Computed values

1. MgO (Fm-3m), vacancy of Mg, charge +2, spin 2, about D4h symmetry: PBEsol on HSE06 geometries (remark: HSE06, which gave the structure, may spread the hole too far; not a gapped ground state in this method) summed spin population Σρ(Mg) -0.05 electrons, summed spin population Σρ(O) 4.05 electrons
2. quartz (silicon dioxide) (No. 154), Mg$_{Si}$–N$_{O}$ pair, charge +2, spin 1/2, about C1 symmetry: PBEsol on HSE06 geometries summed spin population Σρ(Mg) 0.01 electrons, summed spin population Σρ(N) 0.72 electrons, summed spin population Σρ(O) 0.24 electrons, summed spin population Σρ(Si) 0.04 electrons